{"compound": "Co", "space_group": "P63/mmc, #194", "system": "(0001) biaxial tension, equal in-plane strains, zero out-of-plane normal stress", "method": "PBEsol", "in-plane normal stress along [2-1-10] at maximum stress (tension positive) [GPa]": 28.1, "in-plane normal stress component orthogonal to [2-1-10] at the stress maximum (positive if tensile) [GPa]": 28.1, "shortest Co–Co bond length at peak stress among bonds present in the unstrained crystal [angstrom]": 2.43, "longest Co–Co bond length at peak stress (bonds as defined in the unstrained crystal) [angstrom]": 2.75}